{"formula": "SrLi₂SiO₄", "sg": "P3₁21, #152", "xc": "HSE", "calculated minimum direct energy gap [eV]": 6.74}
{"formula": "Ga₃ScS₆", "sg": "R-3, #148", "xc": "HSE", "calculated minimum direct energy gap [eV]": 2.53, "calculated energy gap including spin-orbit interaction [eV]": 2.19}
{"formula": "Sn₃RbAs₃", "sg": "Pnma, #62", "xc": "HSE", "calculated minimum direct energy gap [eV]": 1.41, "calculated energy gap including spin-orbit interaction [eV]": 1.36, "mass per unit volume [g/cm3]": 4.90, "formation energy with respect to competing phases [meV per atom]": -66}
{"formula": "alpha-Zn₂BaAs₂", "xc": "HSE", "calculated minimum direct energy gap [eV]": 0.73}
{"formula": "VY₃O₆", "sg": "Ia-3, #206", "xc": "r2SCAN+U", "calculated minimum direct energy gap [eV]": 1.57}
{"formula": "Sn₂Bi₂S₅", "sg": "P-3m1, #164", "xc": "HSE06+D3", "calculated minimum direct energy gap [eV]": 0.69, "calculated energy gap including spin-orbit interaction [eV]": 0.16, "mass per unit volume [g/cm3]": 6.22, "formation energy with respect to competing phases [meV per atom]": 70}
{"formula": "Ga3O3N", "sg": "R-3m", "xc": "HSE", "calculated minimum direct energy gap [eV]": 3.42, "calculated energy gap including spin-orbit interaction [eV]": 3.42}
{"formula": "SnTi₄O₁₀", "sg": "P-1, #2", "xc": "r²SCAN", "calculated minimum direct energy gap [eV]": 2.29}
{"formula": "Sn₆GeO₈", "sg": "F-43m, #216", "xc": "HSE", "calculated minimum direct energy gap [eV]": 2.62}
{"formula": "BaH2", "sg": "Pnma", "xc": "HSE", "calculated minimum direct energy gap [eV]": 4.43}
{"formula": "MgY₂S₄", "sg": "Pnma, #62", "xc": "HSE", "calculated minimum direct energy gap [eV]": 3.51}
{"formula": "spinel Rh₂CoS₄", "xc": "r2SCANh", "calculated minimum direct energy gap [eV]": 1.41, "calculated energy gap including spin-orbit interaction [eV]": 1.30, "mass per unit volume [g/cm3]": 5.43, "formation energy with respect to competing phases [meV per atom]": -21}
{"formula": "CdCu₂O₄", "sg": "I4₁/a, #88", "xc": "HSE", "calculated minimum direct energy gap [eV]": 1.75, "calculated energy gap including spin-orbit interaction [eV]": 1.75}
{"formula": "BiTbO₂Cl₂", "sg": "P4mm, #99", "xc": "HSE", "remark": "4f levels left out", "calculated minimum direct energy gap [eV]": 4.04, "calculated energy gap including spin-orbit interaction [eV]": 3.55}
{"formula": "ZrHo₂CaN₄", "sg": "Fmm2, #42", "xc": "HSE", "remark": "4f levels left out", "calculated minimum direct energy gap [eV]": 1.79, "calculated energy gap including spin-orbit interaction [eV]": 1.76}
{"formula": "Sc₄Y₃LaO₁₂", "sg": "Pm, #6", "xc": "HSE", "calculated minimum direct energy gap [eV]": 6.19, "mass per unit volume [g/cm3]": 5.17, "formation energy with respect to competing phases [meV per atom]": 31}
{"formula": "MgCdTeSe", "sg": "R3m", "xc": "HSE06+D3", "calculated minimum direct energy gap [eV]": 1.92, "calculated energy gap including spin-orbit interaction [eV]": 1.62, "mass per unit volume [g/cm3]": 4.86, "formation energy with respect to competing phases [meV per atom]": 109}
{"formula": "ScAgRa₂O₄", "sg": "P4/mmm, #123", "xc": "HSE", "calculated minimum direct energy gap [eV]": 3.45}
{"formula": "Cd₄SeS₃", "sg": "P-43m, #215", "xc": "HSE", "calculated minimum direct energy gap [eV]": 1.94}
{"formula": "FeAs2", "sg": "Pnnm", "xc": "HSE", "calculated minimum direct energy gap [eV]": 1.74}
{"formula": "W₂AgYO₈", "sg": "C2/m, #12", "xc": "HSE", "calculated minimum direct energy gap [eV]": 4.53, "calculated energy gap including spin-orbit interaction [eV]": 4.43}
{"formula": "TiCu₂Se₃", "sg": "C2/m, #12", "xc": "HSE", "calculated minimum direct energy gap [eV]": 0.97, "calculated energy gap including spin-orbit interaction [eV]": 0.75}
{"formula": "Ca₂NF", "sg": "I4₁/amd, #141", "xc": "HSE", "calculated minimum direct energy gap [eV]": 3.11, "mass per unit volume [g/cm3]": 3.04, "formation energy with respect to competing phases [meV per atom]": -58}
{"formula": "ThTa2O7", "sg": "C2/m", "xc": "HSE", "calculated minimum direct energy gap [eV]": 4.27, "calculated energy gap including spin-orbit interaction [eV]": 4.26}